First-principles data

K2CaH2Br2 (P4/mmm)
functional: SevenNet-0+D3(BJ) (machine-learned potential)
lowest optical phonon at the zone centre (negative if imaginary): 36.44 cm⁻¹